Computed values

Formula; Space group; Theory; Mean Tl Bader volume [Å3]; Mean Pb Bader volume [Å3]; Mean Ir Bader volume [Å3]; Mean O Bader volume [Å3]
TlPbIrO4; Imma, No. 74; DFT (r2SCAN); 28.5; 20.0; 12.8; 12.7